Relaxed structures from a DFT study of the etch step *In + *OH + HBr(g) → *In-Br + H2O(g) (HBr turning OH into H2O, with its Br going to In; once the site has reacted with 1 HBr) on bare amorphous InGaZnO4

They can include metastable forms and reference structures, such as a clean host or a free molecule. Learned potentials proposed many of the starting structures, and made any amorphous part.

A slab (Br2Ga12H6In12O50Zn12), relaxed in r2SCAN+rVV10 with the first 49 atoms held:
94
Lattice="10.829 0 0 0.3179 10.7511 0 0 0 27.5" pbc="T T F"
H 6.159 1.301 6.038
H 9.985 6.903 6
O 6.706 1.677 6.732
H 1.831 8.44 6.737
O 10.09 6.826 6.95
O 8.868 9.608 7.05
H 6.772 5.285 7.134
O 2.513 8.651 7.381
H 3.297 10.146 7.561
Zn 3.717 7.121 7.902
Zn 6.086 3.032 8.03
O 6.423 4.947 7.963
O 2.601 5.678 8.016
In 7.698 0.346 8.124
Zn 0.766 6.134 8.088
Ga 9.493 8.29 8.071
O 3.888 10.652 8.162
O 5.386 7.717 8.442
O 4.489 2.702 9.114
O 0.259 7.92 9.051
O 1.716 3.176 9.243
Zn 1.709 9.127 9.236
Ga 4.83 9.322 9.173
O 7.258 2.042 9.269
In 2.622 1.39 9.402
H 9.552 5.044 9.396
O 10.501 5.272 9.447
O 6.345 10.305 9.376
O 8.415 7.617 9.45
In 3.377 4.463 9.578
In 6.727 6.307 9.645
O 9.246 10.389 9.787
O 0.994 0.127 9.881
O 3.435 8.629 10.243
In 5.629 1.426 10.6
O 8.09 4.944 10.619
O 4.987 5.459 10.582
Ga 10.218 0.599 10.681
O 9.913 2.411 10.734
Zn 8.079 2.971 10.749
In 10.23 7.105 10.838
In 7.68 9.351 10.783
In 0.573 3.853 10.89
O 3.678 0.929 11.12
O 2.184 5.177 11.183
Zn 4.381 7.154 11.381
O 6.287 7.765 11.385
O 6.467 2.804 11.964
Zn 2.419 8.977 11.968
O 6.56 0.068 12.007
O 0.614 8.42 11.975
O 10.42 5.528 12.195
O 8.84 8.311 12.181
O 1.533 2.458 12.343
Zn 5.698 4.556 12.276
Ga 8.688 4.996 12.418
O 10.014 0.317 12.549
Ga 2.915 1.245 12.815
O 3.23 7.278 12.906
Ga 7.142 7.515 13.112
Ga 10.232 9.271 13.067
In 2.377 5.352 13.227
O 7.15 5.661 13.162
O 8.999 3.398 13.289
O 2.939 10.218 13.292
In 10.724 2.137 13.617
O 4.275 4.574 13.595
In 6.374 1.169 13.677
O 4.338 1.682 13.937
O 5.848 8.408 14.242
Zn 3.957 8.44 14.311
O 8.396 7.789 14.543
O 1.104 4.488 14.647
O 1.457 1.447 14.859
Ga 4.666 3.307 14.859
O 10.704 9.574 14.866
O 6.521 2.881 14.958
Ga 8.263 3.36 15.016
Zn 1.948 10.336 15.038
O 7.551 10.635 15.197
Zn 9.105 0.168 15.412
O 9.476 2.006 15.418
Ga 7.115 8.882 15.523
O 2.562 8.608 15.592
O 8.894 4.913 15.808
Zn 0.855 8.03 15.794
Ga 10.791 5.02 15.915
Ga 8.632 6.784 16.087
O 3.823 3.455 16.416
O 10.504 6.781 16.399
In 2.164 2.391 16.537
O 7.486 7.858 16.991
Br 1.967 0.267 17.911
Br 0.495 3.89 17.952
